* Hf₂Si₂O₅N₂ (amorphous), one He atom, at one cell's bottleneck, in a ring of 2 Hf, 2 Si, 1 N and 3 O atoms, centred 1.87 Å from the nearest atom of the undisturbed glass, closest contact He to O 2.06 Å: r2SCAN on r2SCAN+rVV10 geometries (remark: not checked against measurements; a learned potential made the glass) energy barrier for permeation from the gas phase to the highest saddle point on the most favourable path through the glass 1.42 eV, diffusion barrier (highest point on the lowest-barrier path through the glass, relative to the lowest-energy site) 1.42 eV
* CaMgSi₂O₆ (amorphous), one He atom, at one supercell's bottleneck, with a closest He–Ca contact of 2.14 Å and its centre 1.92 Å from the nearest atom of the empty host: r2SCAN on r2SCAN+rVV10 geometries (remark: not checked against measurements; a learned potential made the glass; bonds of the glass change; what the saddle joins is unconfirmed; the barrier is only a lower bound for its path) energy barrier for permeation from the gas phase to the highest saddle point on the most favourable path through the glass 0.94 eV, diffusion barrier (highest point on the lowest-barrier path through the glass, relative to the lowest-energy site) 0.81 eV